First-principles data

orthorhombic intermetallic SrAuZn (Pnma) was studied in HSE06, where its mean atomic volume equals 24 A^3/atom. rhombohedral intermetallic Co2AgSn4 (R-3m) was studied in HSE06 (remark: doubtful: it includes the strain energy of another functional's geometry), where its formation energy equals 0.1 eV per atom. Within vdW-DF3-opt1, a rhodium atom occupying a copper lattice site in cubic copper nitride (Cu3N) (Pm-3m) (1 in 24) is found to have a substitution energy E_sub of 1.1 eV. Within GGA-PBEsol, a gadolinium atom occupying a lanthanum lattice site (site 2 of 2) in tetragonal intermetallic La3Y12Sc (P4/mmm) (1 in 6) is found to have a lattice parameter a of 4.987 Å, a c-axis length of 19.94 Å, an avg. dopant–NN distance (12 neighbors) of 3.528 Å and a relative change in mean atomic volume of -0.501 %. Within r2SCAN+D3(BJ), the (010) surface of orthorhombic intermetallic Au2ZnAl2 (Pmmn) (4.3 Å film) is found to have a density of states within about 0.2 eV of the Fermi energy of 0.380 states/eV per atom. Within r²SCAN, the (100) surface of tetragonal intermetallic MgLaGa2Al (I-4m2) (6.5 Å film) is found to have a density of states within about 0.2 eV of the Fermi energy of 0.700 states/eV per atom. The (101) surface of tetragonal ordered Li2S0.5Se0.5 (P4/mmm) (16.7 Å film) was studied in vdW-DF2, where its valence band maximum below the vacuum level equals 4.9 eV. A rubidium atom occupying a strontium lattice site in orthorhombic SrCuO2 (12.5% Rb) was studied in r2SCAN+D3(BJ)-ATM, where its density of states within about 0.4 eV of the Fermi energy equals 0.163 states/eV per atom.